Computed values

Task: estimate the r2SCAN meta-GGA result for Sc3Zr3VBi2 (#189).
Answer: cell volume per atom 22.8 A^3/atom

Q: What does rSCAN give for ordered Mg0.4Hg0.6S (#119)?
A: The electron effective mass is 0.15 m_e.

Task: estimate the PET-MAD-S 1.6 (machine-learned potential) result for Mg3Cd2ZnTe6 (P-4m2).
Answer: cell volume per atom 33.2 A^3/atom

Q: What does SevenNet-l3i5 (machine-learned potential) give for cubic Pb2ScNbO6 (Fm-3m)?
A: The cell volume per atom is 13.9 A^3/atom.